With DD-PBE0 on HSE06 geometries, we obtain for a nearest-neighbor Se_Si–Se_Si pair in diamond cubic Si [#227] (charge +1, spin 1/2, about D3d symmetry, nucleus: Si with 3 Si at 2.32 to 2.35 Å and 1 Se at 2.40 Å, with the most spin, mean of 6 alike) (remark: probably depends on the cell's size; sensitive to the k-mesh) a net spin on the atom (in its Voronoi cell) of 0.052 electrons.
Calculations on a nearest-neighbor Si_Hf–W_Hf pair in m-HfO2 (charge -2, spin 1, about C1 symmetry, nucleus: Si with 3 O at 1.67 to 1.70 Å, part of the defect, 3.66 Å from the atom with the most spin) with HSE06 hybrid DFT (remark: may be spin-contaminated) yield a net spin on the atom (in its Voronoi cell) of -0.598 electrons, a net s spin on the atom (in its PAW sphere) of -0.173 electrons, a net p spin on the atom (in its PAW sphere) of -0.171 electrons and a net d spin on the atom (in its PAW sphere) of -0.006 electrons.
With DD-PBE0 on HSE06 geometries, we obtain for C on P's site next to C on P's site in zinc-blende InP [F-43m] (charge +1, spin 1/2, about Cs symmetry, nucleus: P with 4 In at 2.55 to 2.57 Å, 2.55 Å from the atom with the most spin, mean of 2 alike) (remark: this charge is never the stable one) a net spin on the atom (in its Voronoi cell) of 0.042 electrons.
Calculations on a nearest-neighbor Sc_Si–O_i pair in 4H-SiC [#186] (4H polytype, charge +1, spin 1, on the quasi-cubic site of Si, about C1 symmetry, nucleus: Si with 1 O at 1.68 Å and 3 C at 1.84 to 1.86 Å, 2.63 Å from the atom with the most spin) with HSE06 hybrid DFT (remark: the ground state is unsure) yield a net spin on the atom (in its Voronoi cell) of 0.013 electrons, a net s spin on the atom (in its PAW sphere) of 0.004 electrons, a net p spin on the atom (in its PAW sphere) of 0.009 electrons and a net d spin on the atom (in its PAW sphere) of 0.004 electrons.
Calculations on a nearest-neighbor S_P–Vac_Ga pair in 3C-GaP (charge -1, spin 1/2, about Cs symmetry, nucleus: P with 3 Ga at 2.33 to 2.37 Å, with the most spin, mean of 2 alike) with r2SCAN on HSE06 geometries yield a net spin on the atom (in its Voronoi cell) of 0.316 electrons.